Computed values

formula & space group & functional & E_form [eV/atom] & experimental value \\
\hline
Ag2W2O7 & C2/m & DFT (r2SCAN) & -1.68 & - \\
BaAuGeTe3 & P21/m & r2SCAN+rVV10 & -0.65 & - \\
NbMoNi14 & P4/mmm & DFT (r2SCAN) & -0.04 & - \\
MgPtSc2O6 & R-3 & DFT (r2SCAN) & -2.64 & - \\
C16H20MnN8O6 & P-1 & r2SCAN+rVV10 & -0.28 & - \\
MnAl3 & I4/mmm & DFT (r2SCAN) & -0.20 & MnAl3 (phase not stated): formation enthalpy -15.3 kcal/mol (298 K) \\
Mn6Sn2CN & P4/mmm & DFT (r2SCAN) & -0.23 & - \\
CrPd8 & I4/mmm & DFT (r2SCAN) & -0.08 & - \\
Ta2Ru3Ge2 & R3m & DFT (r2SCAN) & -0.47 & - \\
HgNi2F6 & P-31m & r2SCAN+U & -2.06 & - \\
Rb5Hf2F13 & C2/m & DFT (r2SCAN) & -3.62 & - \\
SrCu4Al8 & I4/mmm & DFT (r2SCAN) & -0.26 & - \\
K2SrOsO5 & Immm & DFT (r2SCAN) & -1.87 & - \\
Mg3Au2Ga4 & C2/m & DFT (r2SCAN) & -0.33 & - \\
K3LiIr2O9 & P63/mmc & DFT (r2SCAN) & -1.24 & - \\
CaAgSeI & R-3m & r2SCAN+rVV10 & -1.30 & - \\
AgSn2Bi & P4/mmm & r2SCAN+rVV10 & 0.18 & - \\
SrCdGa3 & I-4m2 & DFT (r2SCAN) & -0.43 & - \\
Ba2Rh4InSb3 & P-4m2 & DFT (r2SCAN) & -0.74 & - \\
NiPdSi2 & P21/m & DFT (r2SCAN) & -0.47 & - \\
Zr2Zn16In & R3m & DFT (r2SCAN) & -0.16 & - \\
Zr3Au2Zn4 & C2/m & DFT (r2SCAN) & -0.45 & - \\
Cd2PdNpO6 & C2/m & r2SCAN+U & -1.82 & - \\
AgCu2F5 & Cmcm & DFT (r2SCAN) & -1.64 & - \\